First-principles data

Al₃Co₄Ni (P4mm), +3.38% shear strain between [001] and [100] by PET-OMat-S (machine-learned potential) → elastic strain energy 5.017 meV atom⁻¹, shear stress σs 3.966 GPa
As₅BGa₂In₂ (Cm), +1% uniaxial strain along [100] by MACE-MPA-0 (machine-learned potential) → elastic strain energy 0.665 meV atom⁻¹, uniaxial stress (tension positive) 0.891 GPa
ordered Ga₀.₇₅Al₀.₂₅As₀.₇₅Sb₀.₂₅ (R3m), -1.2% biaxial strain in the (0001) plane by r2SCAN → elastic strain energy 3.601 meV atom⁻¹, mean biaxial stress (tension positive) -1.967 GPa
MgPb₃S₆Sn₂ (P3m1), -1% biaxial strain in the (0001) plane by PBEsol → elastic strain energy 1.357 meV atom⁻¹, mean biaxial stress (tension positive) -0.801 GPa
ZrTi3O8 (Pm), +2.4% uniaxial strain along [010] by PET-MAD-S 1.6 (machine-learned potential) → elastic strain energy 6.765 meV atom⁻¹, uniaxial stress (tension positive) 7.348 GPa
LTO CuLa₂O₄, +2% biaxial strain in the (001) plane, other dimensions held by PET-OMAD-S (machine-learned potential) (remark: doubtful: it relaxed to a cell whose proportions differ from the given one's by over 8%) → elastic strain energy 8.309 meV atom⁻¹, mean biaxial stress (tension positive) 4.322 GPa
SSeTi, two-dimensional (2D) nanosheet, +4% uniaxial strain in its plane, at right angles to a shortest lattice vector, other dimensions held by SevenNet-l3i5 (machine-learned potential) → elastic strain energy 10.46 meV atom⁻¹, σ2D (uniaxial, tensile positive) 2.322 N/m
Sr2Nb2O7 (Cmc21), -4.5% biaxial strain in the (001) plane by PBEsol → elastic strain energy 31.86 meV atom⁻¹, mean biaxial stress (tension positive) -7.822 GPa, hole effective mass mh* harmonically averaged over directions 2.296 m_0
BaSr3Pt4Te4 (C2/m), +0.5% uniaxial strain along [010] by r2SCAN+D3(BJ)-ATM → elastic strain energy 0.157 meV atom⁻¹, uniaxial stress (tension positive) 0.413 GPa
BInIr₂ (Cmcm), +0.5% uniaxial strain along [010] by PBEsol → elastic strain energy 0.271 meV atom⁻¹, uniaxial stress (tension positive) 1.297 GPa
arsenopyrite-type RhSb₂, +1.2% uniaxial strain along [100] by r2SCAN → elastic strain energy 1.538 meV atom⁻¹, uniaxial stress (tension positive) 1.842 GPa
ordered In₀.₇₅Ga₀.₁₂₅Al₀.₁₂₅N (P3m1), -1.2% biaxial strain in the (0001) plane by PET-OMat-S (machine-learned potential) → elastic strain energy 3.660 meV atom⁻¹, mean biaxial stress (tension positive) -3.368 GPa